Computed values

Q: What does PBE0-D3(BJ)//ωB97X-D3(BJ) give for SiCl(NH2)3 + NH3 → Si(NH2)4 + HCl (gas-phase protonolysis) (remark: the same calculation in ωB97M-V missed its lab check on activation energies)?
A: The singlet TS enthalpy at 298 K with respect to the isolated reactants (step 1 of 2) is 20.6 kJ/mol.

Q: What does PBE0-D3(BJ)//ωB97X-D3(BJ) give for Mo(CH2CHCH2)4 + HI → Mo(CH2CHCH2)3I + CH3CHCH2 (gas-phase protonolysis) (remark: the same calculation in ωB97M-V missed its lab check on activation energies)?
A: The singlet TS enthalpy at 298 K with respect to the isolated reactants (step 2 of 2) is 21.2 kJ/mol.

Q: What does PW6B95-D3(BJ)//ωB97X-D3(BJ) give for the gas-phase oxidative addition Mo(EtCp)2 + SiH4 → MoH(EtCp)2(SiH3) (remark: the same calculation in ωB97M-V missed its lab check on activation energies; part of the path wasn't followed, so the barrier may be higher)?
A: The transition-state enthalpy at 298 K relative to the separated reactants, triplet path is 29.5 kJ/mol.

Q: What does PBE0-D3(BJ)//ωB97X-D3(BJ) give for the gas-phase insertion SiH3N(CH3)2 + GeH2 → CH3N(CH3)SiH2GeH3 (remark: the same calculation in ωB97M-V missed its lab check on activation energies; part of the path wasn't followed, so the barrier may be higher)?
A: The ΔH‡ (298 K, singlet, vs. separated reactants) is -74.7 kJ/mol.

Task: estimate the PBE0-D3(BJ)//ωB97X-D3(BJ) result for the gas-phase reaction Al(CH3CH(CH3)O)(CH3)2 + Si(OH)3(Si(OH)3) → Al(CH3CH(CH3)O)(Si(OH)3)(CH3) + Si(OH)3(CH3) (second reactant: a molecular model of an oxygen vacancy, which is an Si-Si bond; surface modeled: silica) (remark: not checked against measurements; another of the model's groups binds in the highest saddle, which may lie too low; a lower saddle may exist).
Answer: singlet TS enthalpy at 298 K with respect to the isolated reactants (step 2 of 2) -33.0 kJ/mol

Task: estimate the ωB97M-V//ωB97X-D3(BJ) result for the gas-phase ligand exchange Cu(acac)2 + SiCl4 → Cu(acac)Cl + SiCl3OC(CH3)(CHC(CH3)(O)) (acac: acetylacetonate) (remark: not checked against measurements).
Answer: doublet-path TS enthalpy at 298 K, elementary step 2 of 2, from separated reactants 16.7 kJ/mol

Q: What does ωB97M-V//ωB97X-D3(BJ) give for the vapor-phase conversion of Pt(CH2CHCH2)2 and Si2H6 into PtH(CH2CHCH2) and CH2CHCH2SiH2SiH3 by exchange of ligands (remark: not checked against measurements; a lower saddle may exist)?
A: The singlet TS enthalpy at 298 K with respect to the isolated reactants (step 1 of 2) is 18.3 kJ/mol.

Task: estimate the r²SCAN-D4//ωB97X-D3(BJ) result for the vapor-phase conversion of InCl3 and BBr3 into InBrCl2 and BBr2Cl by exchange of ligands (remark: not checked against measurements).
Answer: singlet TS enthalpy at 298 K with respect to the isolated reactants (step 2 of 2) -36.9 kJ/mol

Q: What does PW6B95-D3(BJ)//ωB97X-D3(BJ) give for the gas-phase reaction RuCp2 + Si(NH2)(OSiH3)3 → Ru(NH2)Cp + Si(OSiH3)3(cyclo[CHCHCHCHCH]) (second reactant: a molecular model of an amino group on oxide; surface modeled: silicon oxynitride) (remark: not checked against measurements; another of the model's groups binds in the highest saddle, which may lie too low)?
A: The singlet TS enthalpy at 298 K with respect to the isolated reactants (step 2 of 2) is 252.1 kJ/mol.

Q: What does CCSD(T)//ωB97X-D3(BJ) give for the formation of PtH(CH3)2Br(CO) from Pt(CH3)2(CO) and HBr by gas-phase oxidative addition (remark: the same calculation in ωB97M-V missed its lab check on activation energies; part of the path wasn't followed, so the barrier may be higher; its basis overbinds saddles with such heavy atoms, so the barrier is probably too low)?
A: The ΔH‡ (298 K, singlet, vs. separated reactants) is -41.6 kJ/mol.

Q: What does CCSD(T)//ωB97X-D3(BJ) give for the gas-phase ligand exchange WOF4 + BCl3 → WOClF3 + BCl2F (remark: not checked against measurements; its basis overbinds saddles with such heavy atoms, so the barrier is probably too low)?
A: The singlet TS enthalpy at 298 K with respect to the isolated reactants (step 1 of 2) is -1.7 kJ/mol.

Task: estimate the ωB97M-V//ωB97X-D3(BJ) result for the gas-phase protolysis Pt(CH3)3Cp + HBr → Pt(CH3)2CpBr + CH4 (remark: this method missed its lab check on activation energies).
Answer: singlet TS enthalpy at 298 K with respect to the isolated reactants (step 1 of 2) 97.9 kJ/mol